| formula | case | functional | remark | (2-/0) defect level below the bottom of the conduction band [eV] | (2-/0) defect level above the top of the valence band [eV] |
|---|---|---|---|---|---|
| O_i in a-In-Zn-O (In:Zn = 5:1) | site relaxing to a peroxide at q = 0, first O: d(O–In) = 2.26, 2.33 Å, second O: d(O–Zn) = 2.06 Å, d(O–In) = 2.29, 2.36 Å | HISS | a learned potential made the glass; not checked against measurements, and a related check on crystals missed; one site in one model | 0.86 | 1.77 |